Calculated properties

1. Al₃BP₃Sb [Pmm2], using the Al₃BP₃As cell parameters: hybrid DFT (HSE06) N(E) within ~0.4 eV of EF 0.043 states/eV per atom
2. WIrRh₂ [Cmcm]: DFT (LDA) N(E) within ~0.4 eV of EF 0.684 states/eV per atom
3. Ta₄ZrVN₆ [P6̄]: DFT (PBEsol) N(E) within ~0.4 eV of EF 0.166 states/eV per atom, shear modulus (VRH average) 181.1 GPa, E_Hill 452.4 GPa, elastic stiffness constant C11 521.3 GPa, elastic stiffness constant C12 215.9 GPa, elastic stiffness constant C13 145.3 GPa
4. Hf₂ZrGa₃Al₆ [Fmmm]: DFT (r2SCAN) N(E) within ~0.4 eV of EF 0.288 states/eV per atom